Calculated properties

tetragonal (P42/nmc) HfO2 with La on 12.5% of the cation sites and Ta on 12.5% of the cation sites, stress-free, one quasi-random Hf24La4Ta4O64 cell / DFT-r2SCAN (remark: not checked against measurements; the tetragonal cell is distorted, and is tetragonal only on average) / direction-averaged optical permittivity: 4.75
tetragonal (P42/nmc) ZrO2 with Y on 6.25% of the cation sites and compensating vacancies on 1.56% of the O sites, with the dopants filling adjacent cation planes in turn, normal to the polar phase's b axis, stress-free, Zr30Y2O63 cell / DFT (LDA) / direction-averaged optical permittivity: 5.51
monoclinic (P21/c) HfO2 with Y on 6.25% of the cation sites, Ti on 3.12% of the cation sites and compensating vacancies on 1.56% of the O sites, stress-free, one quasi-random Hf29Y2TiO63 cell / DFT-PBEsol (remark: not checked against measurements) / direction-averaged optical permittivity: 4.93
polar o-Hf0.5Zr0.5O2 with 18.8% of the cations replaced by Y and 4.69% of the O sites left vacant as compensation, zero stress, one Hf13Zr13Y6O61 special quasirandom structure (SQS) / r²SCAN+rVV10 (remark: not checked against measurements; the polar phase is strongly distorted; a more distorted form of the stress-free polar phase is lower) / direction-averaged optical permittivity: 4.66
Gd,Ce-codoped t-HfO2 (P42/nmc) with 6.25% Gd and 3.12% Ce on the cation sublattice and 1.56% of O sites vacant for charge compensation, zero stress, one Hf29Gd2CeO63 special quasirandom structure (SQS) / DFT-PBEsol (remark: not checked against measurements; the tetragonal cell is distorted, and is tetragonal only on average; the cell is held, and may deform if free) / direction-averaged optical permittivity: 5.21
monoclinic ZrO2, space group P21/c, with Y on 6.25% and Ta on 6.25% of cation sites, zero stress, one Zr28Y2Ta2O64 special quasirandom structure (SQS) / DFT-r2SCAN (remark: not checked against measurements) / direction-averaged optical permittivity: 4.84
ZrO2 (polar orthorhombic, No. 29) doped with Sc and Ta on 6.25% and 6.25% of the cation sites respectively, zero stress, one Zr28Sc2Ta2O64 special quasirandom structure (SQS) / DFT (LDA) (remark: not checked against measurements) / direction-averaged optical permittivity: 5.53
P21/c ZrO2 co-doped with 12.5% Y and 6.25% Ce on the cation sublattice, charge-compensated by vacancies on 3.12% of O sites, zero stress, one Zr26Y4Ce2O62 special quasirandom structure (SQS) / r²SCAN+rVV10 (remark: not checked against measurements) / direction-averaged optical permittivity: 4.79
monoclinic (P21/c) HfO2 with V on 12.5% of the cation sites and compensating vacancies on 3.12% of the cation sites, stress-free, one quasi-random Hf27V4O64 cell / DFT-PBEsol (remark: not checked against measurements) / direction-averaged optical permittivity: 5.29
Nd-substituted m-phase HfO2 (P21/c) with a Nd cation fraction of 6.25% and a compensating O-vacancy fraction of 1.56%, zero stress, one Hf30Nd2O63 special quasirandom structure (SQS) / r²SCAN+rVV10 (remark: not checked against measurements) / direction-averaged optical permittivity: 4.56
monoclinic (P21/c) ZrO2 with Lu on 6.25% of the cation sites and compensating vacancies on 1.56% of the O sites, stress-free, one quasi-random Zr30Lu2O63 cell / DFT-PBEsol (remark: not checked against measurements) / direction-averaged optical permittivity: 5.22
Fe-substituted m-phase HfO2 (P21/c) with a Fe cation fraction of 18.8% and a compensating O-vacancy fraction of 4.69%, zero stress, one Hf26Fe6O61 special quasirandom structure (SQS) / DFT-PBEsol (remark: not checked against measurements; the gap is narrow, which makes responses unsure; an electronic state is unsure) / direction-averaged optical permittivity: 5.41
P21/c monoclinic HfO2 doped with Zr on 25% of cation sites, dopants filling adjacent cation planes in turn, planes normal to b of the polar phase, Hf24Zr8O64 periodic cell, no epitaxial constraint, relaxed lattice / DFT-PBEsol (remark: not checked against measurements) / direction-averaged optical permittivity: 5.04
polar orthorhombic (Pca21) HfO2 with Ca on 6.25% of the cation sites and compensating vacancies on 3.12% of the O sites, stress-free, one quasi-random Hf30Ca2O62 cell / DFT-PBEsol (remark: not checked against measurements) / direction-averaged optical permittivity: 5.00
tetragonal (P42/nmc) phase of Hf0.5Zr0.5O2 doped with Er on 6.25% of cation sites, with 1.56% of the O sites vacant for charge compensation, epitaxial constraint: polar phase (001), biaxial strain -2%, orientation of lowest energy for this phase, 1 SQS, Hf15Zr15Er2O63 / r²SCAN+rVV10 (remark: not checked against measurements) / direction-averaged optical permittivity: 4.90
monoclinic (P21/c) ZrO2 with Zn on 3.12% of the cation sites and W on 3.12% of the cation sites, stress-free, one quasi-random Zr30ZnWO64 cell / r²SCAN+rVV10 (remark: not checked against measurements) / direction-averaged optical permittivity: 4.96